{"compound": "surface-fluorinated monoclinic ZrO2(-111) (F coverage: 18.0 atoms/nm²)", "system": "reaction ZrBr4* → Zr vacancy + ZrBr4(g) at a top Zr atom (originally bonded to already come out onto the surface, 6.4 Å from its site, and has 6 F), surface: rebuilt, cell area: 1.33 nm²", "method": "RPBE//r²SCAN+rVV10", "remark": "not checked against measurements; a state may be metastable; includes a rearrangement of the surface; the surface has many rebuilt forms, and lower ones may exist; the surface is metastable, as it has a lower form", "desorption energy of the etch product [eV]": 0.10}
{"compound": "the (311) twin boundary in β-Ga2O3", "method": "r²SCAN", "remark": "not checked against measurements; a lower structure may exist; the cut leaves faces that lie above the crystal's plain ones", "work of separation [J/m²]": 1.92}
{"compound": "amorphous multicomponent oxide with In, Ga and Zn cations in a mole ratio of 2:1:1", "system": "O atom (neighbours In at 2.09 Å (which has 5 O), In at 2.11 Å (5 O), In at 2.19 Å (6 O); H at 2.28 Å; 2.28 Å from the defect) at an O vacancy holding two H (charge 0; as two H on metals; the missing O was bonded to 1 In, 1 Ga and 1 Zn; nearest metals Zn at 1.5 Å, Ga at 2.0 Å, In at 2.2 Å, Ga at 2.8 Å and Zn at 3.7 Å)", "method": "LAK on r²SCAN geometries", "remark": "such values missed their lab check; a learned potential made the glass; the sign means little, as η is near 1", "quadrupole coupling C_Q of ¹⁷O [MHz]": 2.67, "field-gradient asymmetry η": 0.88}
{"compound": "amorphous SiO2 with 4.1 OH per nm²", "system": "reaction O-H* + AlCl3 → O-AlCl2* + HCl, 1.45 nm² cell", "method": "HSE06-D3(BJ)//r²SCAN+rVV10", "remark": "r2SCAN+rVV10 missed its lab check on barriers; one patch of a glass that a learned potential made; the adsorbed and transition states count from slightly different forms of the surface; the slab has a lower form", "activation barrier (from the adsorbed state) [eV]": 0.77}
{"compound": "MoN(CO)2(ad) → Mo(CO)2(ad) + N(ad) on β-Mo2N(001) (Mo/N-terminated)", "method": "harmonic transition-state theory on r²SCAN+rVV10//rev-vdW-DF2", "remark": "the same calculation in rev-vdW-DF2 missed its lab check on barriers; the barrier may be far too high, as the path may not begin at the reactant's lowest pose", "log10 of the forward rate constant in s⁻¹ (200 °C)": 3.8, "log10 of the forward rate constant in s⁻¹ (300 °C)": 5.4, "log10 of the forward rate constant in s⁻¹ (400 °C)": 6.5}
{"compound": "gas-phase dissociation TiF4(py)⁺ (in loosely held pieces) → TiF4⁺ + pyridine", "system": "py: pyridine", "method": "ωB97M-V//ωB97X-D3(BJ)", "remark": "not checked against measurements", "dissociation energy at 0 K [eV]": 5.44}
{"compound": "dissociative electron attachment to gas-phase CF2I yielding CF2⁻ + I", "method": "ωB97M-V//ωB97X-D3(BJ)", "remark": "not checked against measurements", "thermochemical threshold energy at 0 K [eV]": 0.48}
{"compound": "V_O + 2 F near the a-Al2O3/a-InGaZnO4 interface", "system": "in the amorphous InGaZnO4, 2.5 Å away from interface 2", "method": "r²SCAN", "remark": "one site in one model; a nearby site is lower; a lower state of another sort isn't counted; a lower structure may be missing; not checked against measurements", "binding energy (positive if bound) relative to 2 separate atoms of interstitial F 6.3 Å into the amorphous InGaZnO4 (Fermi level at the VBM of amorphous InGaZnO4) [eV]": 0.67, "binding energy (positive if bound) relative to 2 separate atoms of interstitial F 6.3 Å into the amorphous InGaZnO4 (Fermi level at mid-gap of amorphous InGaZnO4) [eV]": 2.23}